First-principles data

With HSE06, we obtain for the RhNiCuGa (110) surface [F4̄3m] (t_film = 10.2 Å) a theoretical band gap of 0.0 eV.

With PBEsol, we obtain for La₂AsTe [R3̄m] a theoretical band gap of 0.0 eV.

Calculations on the LaYSeS (112̄0) surface [R3m] (t_film = 16.1 Å) with PBEsol yield a theoretical band gap of 0.0 eV.

With HSEsol, we obtain for the WPd₁₂ (001) surface [Im3̄] (t_film = 7.3 Å) a theoretical band gap of 0.0 eV.

Calculations on the Ga₂AlAs₃ (101̄0) surface [P31m] (t_film = 12.0 Å) with GAM yield a theoretical band gap of 1.4 eV.

Calculations on the NbSiC₂ (100) surface [Pmn2₁] (t_film = 6.3 Å) with PBEsol yield a theoretical band gap of 0.0 eV.

With HSE12, we obtain for the InAl₂BAs₄ (112̄0) surface [R3m] (t_film = 7.9 Å) a theoretical band gap of 1.7 eV.

With HSE06, we obtain for the sodium tetrathiotantalate (100) surface [I4̄2m] (t_film = 9.2 Å) a theoretical band gap of 2.6 eV.

With HSE06, we obtain for the Ti₅VRh₆ (001) surface [Immm] (t_film = 6.0 Å) a theoretical band gap of 0.0 eV.

With HSE12s, we obtain for the Ba₆CaMg (100) surface [I4/mmm] (t_film = 12.7 Å) a theoretical band gap of 0.0 eV.

Calculations on AgCu2AsSe4 [Fmm2] with LDA yield a theoretical band gap of 0.0 eV.

With HSE12s, we obtain for the (010) surface of VMoAs4 [Cm] (4.9 Å film) a theoretical band gap of 0.0 eV.

With HISS, we obtain for the Ag₄SiSe₄ (010) surface [Cm] (t_film = 4.4 Å) a theoretical band gap of 0.2 eV.

With HSE06, we obtain for Na2CdSiSe2S2 [C2] a theoretical band gap of 3.1 eV.

With PBEsol, we obtain for a (100)-cut slab of TaW₄Mo₄ (around 10 Å in thickness, indices relative to the ordered structure's axes, outermost Mo exchanged for Nb) a theoretical band gap of 0.0 eV.

With HSE06, we obtain for the TlIn₄I₅ (100) surface [Immm] (t_film = 7.2 Å) a theoretical band gap of 1.8 eV.

Calculations on In₂Al₂NAs₃ [P4̄m2] with HSE06 yield a theoretical band gap of 0.5 eV.

Calculations on the Ca₂Pd₆Sb₃ (101̄0) surface [P6̄2m] (t_film = 19.7 Å) with HSE06 yield a theoretical band gap of 0.0 eV.

With HSE06, we obtain for Co₈Fe₅RuNi₂ [Fmm2] a theoretical band gap of 0.0 eV.

With HSE06, we obtain for the TiTa₂C₂ (110) surface [C2/c] (t_film = 17.7 Å) a theoretical band gap of 0.0 eV.

Calculations on CsTlCu₂Cl₄ [I222] with HSE06 yield a theoretical band gap of 4.3 eV.

Calculations on Sn2PtS4Se2 [Cm] with LDA yield a theoretical band gap of 1.0 eV.

With HISS, we obtain for Nb₂TaMo₃W₃ [Cm] a theoretical band gap of 0.0 eV.

With rev-vdW-DF2, we obtain for SrBi₂O₆ [P6₃/mcm] a theoretical band gap of 1.3 eV. Experiment gives SrBi2O6 (PbSb2O6 type, P-31m) a band gap of 1.93 eV.